Calculations on triclinic C28H32Cl2MnN8O2 in P-1 with r2SCAN+rVV10 yield an effective mass mn* for electrons 13° away from the a axis of 2.9 mₑ, an effective electron mass at 14° to the b* axis of 5.7 mₑ and an electron m* at 10° relative to the a–b plane normal of 12 mₑ. Calculations on triclinic PbBeCrF6 in P1 with r2SCAN+U yield a [10−1]-direction electron mass of 1.5 mₑ, an effective electron mass at 6° to the b* axis of 2.9 mₑ and an effective electron mass at 6° to the [101] direction of 6.3 mₑ. As measured, SrO (Fm-3m) has an electron mass of 0.77 m_e (polaron, Hall mobility). With r2SCAN, we obtain for SrO in P63/mmc an effective mass of electrons in the (001) plane of 0.68 mₑ and an electron effective mass me* along the c direction of 0.52 mₑ. Calculations on orthorhombic Zn3(VO)2(PO4)4 in Fmm2 with r2SCAN yield an electron effective mass along b of 2.2 mₑ and an electron effective mass along the a axis of 2.4 mₑ. Calculations on monoclinic C2H8Li2N8O8 in C2/c with r2SCAN+rVV10 yield an electron m* at 5° relative to the a–b plane normal of 10 mₑ and an effective mass mn* for electrons 5° away from the a axis of 22 mₑ. With r2SCAN+rVV10, we obtain for Rb2SrPb2S4 in C2/m an electron effective mass along b of 0.20 mₑ, an electron effective mass along a direction 19° from [001] of 0.80 mₑ and a conduction-band effective mass 19° off the bc-plane normal of 3.2 mₑ. With r2SCAN+U, we obtain for monoclinic NaMoF4 in P21/c an electron effective mass me* along the c direction of 0.69 mₑ. With r2SCAN+U, we obtain for ZnNiF5 in P21/c a conduction-band effective mass 23° off the bc-plane normal of 1.9 mₑ and an electron effective mass along b of 2.5 mₑ. Calculations on AgCu(BF4)2 in P-3m1 with r2SCAN yield an effective mass of electrons in the (001) plane of 0.69 mₑ and an electron effective mass me* along the c direction of 0.71 mₑ. Calculations on MnV5(PO4)6 in P1 with r2SCAN+U yield an effective electron mass at 7° to the [10−1] direction of 39 mₑ. Calculations on trigonal Cs2Sc2Sb2O7 in P-3m1 with r2SCAN yield an effective mass of electrons in the (001) plane of 0.89 mₑ and an electron effective mass me* along the c direction of 0.98 mₑ. With r2SCAN, we obtain for Na9LuSi4S12 in C2 an electron effective mass me* along the c direction of 1.8 mₑ, an electron effective mass along b of 2.2 mₑ and an effective mass of electrons normal to the (100) plane of 6.3 mₑ. With r2SCAN+rVV10, we obtain for trigonal SrScInCl6 in P-31c an effective mass of electrons in the (001) plane of 3.6 mₑ and an electron effective mass me* along the c direction of 2.3 mₑ. With r2SCAN, we obtain for SrN2 in P42/mnm an effective mass of electrons in the (001) plane of 1.4 mₑ and an electron effective mass me* along the c direction of 0.81 mₑ. Calculations on tetragonal NbF4 in I4/mmm with r2SCAN+rVV10 yield an effective mass of electrons in the (001) plane of 2.3 mₑ and an electron effective mass me* along the c direction of 3.2 mₑ. With r2SCAN, we obtain for Ba4LaRu3O12 in Cm an electron effective mass along b of 4.0 mₑ and an electron m* at 5° relative to the a–b plane normal of 36 mₑ. With r2SCAN+rVV10, we obtain for C17H12Mn2O5 in Pmn21 an electron effective mass along b of 6.2 mₑ and an electron effective mass me* along the c direction of 43 mₑ. Calculations on monoclinic Sr2HfVO6 in C2/m with r2SCAN+U yield an electron effective mass along the a axis of 0.78 mₑ and an electron effective mass along b of 0.80 mₑ. Calculations on triclinic C13H9N3O6S2 in P-1 with r2SCAN+rVV10 yield an electron effective mass me* (7° off the b-axis) of 4.2 mₑ, an effective electron mass at 23° to the [101] direction of 7.2 mₑ and an effective electron mass at 22° to the [10−1] direction of 10 mₑ. Calculations on monoclinic CH7N3O4S in P21/c with r2SCAN+rVV10 yield an effective mass mn* for electrons 3° away from the a axis of 1.9 mₑ, an electron effective mass along b of 3.1 mₑ and an electron m* at 3° relative to the a–b plane normal of 6.3 mₑ. Calculations on monoclinic BiGeF7 in P21 with r2SCAN yield an electron effective mass along b of 0.70 mₑ, a conduction-band effective mass 22° off the bc-plane normal of 0.72 mₑ and an effective electron mass at 10° to the [10−1] direction of 2.0 mₑ. Calculations on monoclinic MgNiGe2O6 in P21/c with r2SCAN+U yield a me* (⊥ ab) of 0.37 mₑ, an electron effective mass along the a axis of 0.39 mₑ and an electron effective mass along b of 0.39 mₑ. Calculations on triclinic C7H13InO2 in P-1 with r2SCAN+rVV10 yield an effective electron mass at 13° to the b* axis of 1.5 mₑ, an effective electron mass at 16° to the [101] direction of 6.2 mₑ and an effective electron mass at 4° to the [10−1] direction of 16 mₑ. With r2SCAN+rVV10, we obtain for orthorhombic NaSr3Cl7 in Cmcm an electron effective mass along the a axis of 0.44 mₑ, an electron effective mass along b of 0.44 mₑ and an electron effective mass me* along the c direction of 0.50 mₑ. Calculations on triclinic Ga23O27N5 in P1 with r2SCAN yield an effective electron mass at 7° to the [110] direction of 0.25 mₑ, an effective electron mass at 7° to the [1−10] direction of 0.26 mₑ and an electron m* at 5° relative to the a–b plane normal of 0.28 mₑ. With r2SCAN+U, we obtain for triplite Mn2(PO4)F a conduction-band effective mass 17° off the bc-plane normal of 0.47 mₑ, an electron effective mass along a direction 17° from [001] of 0.49 mₑ and an electron effective mass along b of 0.52 mₑ. With r2SCAN+U, we obtain for triclinic V4OF11 in P1 an electron effective mass along a direction 4° from [001] of 7.7 mₑ, an effective electron mass at 8° to the [110] direction of 16 mₑ and an effective electron mass at 4° to the [1−10] direction of 46 mₑ. With r2SCAN+U, we obtain for orthorhombic MgFeGeO4 in Imma an electron effective mass along the a axis of 0.39 mₑ, an electron effective mass me* along the c direction of 0.41 mₑ and an electron effective mass along b of 0.42 mₑ. With r2SCAN+U, we obtain for monoclinic ZnUF6 in C2/m an effective electron mass at 25° to the [101] direction of 7.0 mₑ, an effective electron mass at 9° to the [10−1] direction of 8.2 mₑ and an electron effective mass along b of 11 mₑ. With r2SCAN, we obtain for tetragonal InPaV2O8 in I-4 an effective mass of electrons in the (001) plane of 17 mₑ and an electron effective mass me* along the c direction of 36 mₑ. Calculations on monoclinic C6H6ONBr in P21 with r2SCAN+rVV10 yield an electron effective mass along the a axis of 4.9 mₑ, an electron effective mass along b of 13 mₑ and an electron effective mass me* along the c direction of 27 mₑ. Calculations on monoclinic K2LaP2S7 in P21/c with r2SCAN+rVV10 yield an electron effective mass along b of 0.65 mₑ, an effective mass mn* for electrons 5° away from the a axis of 2.1 mₑ and an electron m* at 5° relative to the a–b plane normal of 5.3 mₑ.